DFT-r2SCAN predicts that Pd₅NiGe₄ (palladium nickel germanide) (space group #6) (+1.5% uniaxial strain along [100]) has a length of lattice vector a of 6.657 Å, a b of 3.189 Å, a c-axis length of 7.335 Å, a theoretical density of 9.399 g cm⁻³, a mean NN distance of 2.449 Å and a min. Pd–1NN distance of 2.457 Å.